DFT results

OH-terminated amorphous InGaZnO4 (6.9 OH nm⁻²), N atom (bonded to 2 C and Zr; accepting an H bond from O; one of 3 alike) of intact adsorbed Zr(NMe2)4, coverage 0.86 per nm²; r2SCAN ΔSCF on r2SCAN+rVV10 geometries (remark: its lab check passed, but had no case like this; one small patch, and a learned potential made the glass; the surface is metastable, as it has a lower form; at best metastable, as a reacted form is lower); N 1s core-electron binding energy (CEBE) from the adsorbate-free substrate's vacuum level on a scale anchored to one measured line 402.65 eV
SnEt4 adsorbed on α-cristobalite SiO2(101) with 4.9 single silanols per nm², coverage 0.61 per nm², intact; rev-vdW-DF2//r2SCAN+rVV10 (remark: the same calculation in r2SCAN+rVV10 missed its lab check); adsorption energy (negative if bound) -0.57 eV